Simulation summary

| Crystal | Symmetry | Method | V/N [Å³ per atom] |
|---|---|---|---|
| HfPt2Ni | P4/mmm | HSE06 hybrid DFT | 15.0 |